DFT-HSE06 gives Nb on Ge's site in zinc-blende GeSi (F-43m) (remark: a charge may not be stable; unreliable, as a larger cell changes the relaxation energy greatly) a reorganisation energy λ for electron capture by a centre of charge 0 of 0.17 eV.
r2SCAN+rVV10 predicts that initially bare rutile GeO2(110), after adsorbing 3.7 HBr per nm² (1.07 nm² cell) (remark: sensitive to the slab's thickness) has a number of severed backbonds in the slab cell of 0.
ωB97M-V//r2SCAN+rVV10 gives the etch reaction LaCl3(s) + HCOOH(g) → LaCl2(HCOO)(g) + HCl(g) of solid LaCl3 (P63/m) (remark: only r2SCAN+rVV10 has a lab check's verdict) an overall energy of reaction per atom etched of 3.52 eV.
HSE06 on r2SCAN geometries gives an O atom (bonded to 3 In and 1 Ga; to 3 In without the defect; 3.94 Å from the defect) at an O vacancy (charge +2; the missing O was bonded to 1 In and 2 Ga; nearest metals In at 2.3 Å, Ga at 2.3 Å, Ga at 2.4 Å, In at 2.9 Å and In at 3.4 Å) in amorphous 3:2:1 indium-gallium-zinc oxide (remark: such values missed their lab check; a learned potential made the glass; includes a lasting rearrangement of the glass) a NQCC C_Q for ¹⁷O of -2.07 MHz.